First-principles data

compound, symmetry, case, method, remark, result
otherwise H-covered Si(110), -, "band of the antisymmetric Si-Cl stretch of Cl bonded to Si (2 modes per cell) at the reacting site after the step SiCl4(g) → SiCl3* + Cl* (at two bonded surface atoms (bare Si and bare Si)), 1.3 nm² cell", GGA-PBEsol, the product may have lower forms, harmonic wavenumber (intensity-weighted mean) 554 cm-1
α-cristobalite SiO2(101) slab bearing 4.9 single silanols (≡Si-OH) per square nanometer of surface, -, "band of the bend of OH bonded to Hf and Si (the higher in wavenumber of 2 such; one mode per cell) at the reacting site after the step O-Hf(C5H5)(OH)2* + H2O → O-Hf(OH)3* + CpH (earlier: HfCp(NMe2)3 binds at O-H and loses NMe2 as HNMe2, then H2O replaces the grafted group's NMe2 with OH, releasing HNMe2 (twice)), 1.6 nm² cell", r2SCAN+rVV10, such values missed their lab check in r2SCAN+rVV10; the product may have lower forms, harmonic wavenumber 1113 cm-1; harmonic wavenumber with D in place of H 823 cm-1
bare Mo(110), -, "band of the symmetric Mo-F stretch of F bonded to three Mo (one mode per cell) at the reacting site before the step WF5* → WF4* + F* (earlier: WF6 dissociates at its bond to F), 1.1 nm² cell", r2SCAN+rVV10, such values missed their lab check in r2SCAN+rVV10, harmonic wavenumber 412 cm-1
"zinc-blende ZnS(110) with 1 ML of H2S (one per surface Zn), one-third dissociated into SH and H", -, "band of the S-H stretch of weakly hydrogen-bonded SH2 bonded to Zn (the higher in wavenumber of 2 such; one mode per cell) at the reacting site before the step S-H* + MoO2Cl2 → S-MoO2Cl* + HCl, 1.2 nm² cell", r2SCAN+rVV10, -, harmonic wavenumber 2390 cm-1; harmonic wavenumber with D in place of H 1717 cm-1
bare ruthenium (0001) substrate, -, "band of the Ru-C stretch of C bonded to O and Ru (2 modes per cell) at the reacting site after the step W(CO)5* → W(CO)4* + CO* (earlier: W(CO)6 dissociates at its bond to CO), 1.0 nm² cell", r2SCAN+rVV10, such values missed their lab check in r2SCAN+rVV10; the product may have lower forms, harmonic wavenumber (intensity-weighted mean) 482 cm-1
bare iridium (111) substrate, -, "band of the symmetric C-H stretch of CH3 bonded to Ga (2 modes per cell) at the reacting site after the step GaMe3 → GaMe2* + Me*, 1.0 nm² cell", rev-vdW-DF2, such values missed their lab check in r2SCAN+rVV10; the product may have lower forms, harmonic wavenumber (intensity-weighted mean) 2927 cm-1
"hydroxylated monoclinic ZrO2(001), with 7.5 bridging OH per nm²", -, "band of the antisymmetric Zr-O stretch of O bonded to Hf and two Zr (mixed with the skeletal bend at Hf bonded to three Cl and three O; one mode per cell) at the reacting site after the step O-H* + HfCl4 → O-HfCl3* + HCl, 1.1 nm² cell", r2SCAN+rVV10, "such values missed their lab check in r2SCAN+rVV10; the product may have lower forms; less sure, as it couples to atoms that were held", harmonic wavenumber 565 cm-1
GaN (gallium mononitride), -, "interstitial F adjacent to a Ca dopant on a Ga site, charge -1, C1 symmetry, local vibrational mode: the 6th highest of 9, in a phonon gap", r²SCAN, "its lab check passed, but had no case like this", harmonic wavenumber 458 cm-1; harmonic wavenumber (¹⁵N in place of ¹⁴N at an N 2.27 Å from the defect's F) 449 cm-1
"hydroxylated monoclinic HfO2(001), with 7.6 bridging OH per nm²", -, "band of the antisymmetric Hf-O stretch of O bonded to three Hf (the highest in wavenumber of 3 such; one mode per cell) at the reacting site before the step O-H* + (O)2HfCl2* → (O)3HfCl* + HCl (earlier: HfCl4 binds at O-H and loses Cl as HCl, then the grafted group loses Cl as HCl to another O-H; one surface proton had also moved), 1.1 nm² cell", r2SCAN+rVV10, such values missed their lab check in r2SCAN+rVV10, harmonic wavenumber 749 cm-1; harmonic wavenumber with D in place of H 746 cm-1
bare silver (111) substrate, -, "band of the antisymmetric deformation of CH3 bonded to N (the higher in wavenumber of 2 such; 2 modes per cell) at the reacting site after the step SiMe3(NMe2) → SiMe3* + NMe2*, 1.2 nm² cell", GGA-PBEsol, such values missed their lab check in r2SCAN+rVV10; the product may have lower forms, harmonic wavenumber (intensity-weighted mean) 1414 cm-1
hydroxylated α-Al2O3(0001) surface with 15.3 bridging OH groups per nm², -, "band of the O-H stretch of hydrogen-bonded OH bonded to two Al (the higher in wavenumber of 2 such; one mode per cell) at the reacting site before the step O-SiMe3* + TiCl4 → O-TiCl3* + SiMe3Cl (earlier: SiMe3(NMe2) binds at O-H and loses NMe2 as HNMe2), 1.4 nm² cell", GGA-PBEsol, such values missed their lab check in r2SCAN+rVV10, harmonic wavenumber 3674 cm-1
2H-tungsten(IV) selenide, No. 194, "W vacancy defect adjacent to an O dopant on a Se site, 2H polytype, at the measured lattice, charge -1, Cs symmetry, local vibrational mode: the 3rd highest of 4", GGA-PBEsol, the ground state's spin is unsure; may lie within the host's longitudinal optical band, harmonic wavenumber 303 cm-1
amorphous InGaZnO4 with 6.9 OH per nm², -, "band of the O-H stretch of hydrogen-bonded OH bonded to Ga and In (the higher in wavenumber of 2 such; one mode per cell) at the reacting site after the step O-H* + O-WF5* → (O)2WF4* + HF (earlier: WF6 binds at O-H and loses F as HF), 1.2 nm² cell", r2SCAN+rVV10, "such values missed their lab check in r2SCAN+rVV10; one small patch, and a learned potential made the glass; the product may have lower forms", harmonic wavenumber 3576 cm-1; harmonic wavenumber with D in place of H 2605 cm-1
diamond (carbon), -, "native C interstitial adjacent to a substitutional Mg dopant, charge -2, C1 but nearly Cs symmetry, local vibrational mode: the 2nd highest of 2 found about its light atoms, mostly of atoms other than the defect's C", r²SCAN, "the defect has a further local mode, which wasn't calculated", harmonic wavenumber 1457 cm-1
β-phase Si3N4 (0001) surface with areal densities of 6.0 NH2/nm² and 6.0 NH/nm², -, "band of the twist of NH2 bonded to Hf and Si (mixed with the rock of NH2 bonded to Hf and Si; one mode per cell) at the reacting site before the step N-Hf(NH2)(NEtMe)2* + NH3 → N-Hf(NH2)2(NEtMe)* + HNEtMe (earlier: Hf(NEtMe)4 binds at N-H and loses NEtMe as HNEtMe, then NH3 replaces the grafted group's NEtMe with NH2, releasing HNEtMe), 1.5 nm² cell", rev-vdW-DF2, such values missed their lab check in r2SCAN+rVV10, harmonic wavenumber 896 cm-1
bare aluminum (111) substrate, -, "band of the antisymmetric Ru-C stretch of C bonded to O and Ru (mixed with the skeletal bend at C bonded to three C and Ru; 2 modes per cell) at the reacting site after the step Ru(dmbd)(CO)3 → Ru(dmbd)(CO)2* + CO* (dmbd = 2,3-dimethylbutadiene), 1.1 nm² cell", rev-vdW-DF2, such values missed their lab check in r2SCAN+rVV10; the product may have lower forms, harmonic wavenumber (intensity-weighted mean) 476 cm-1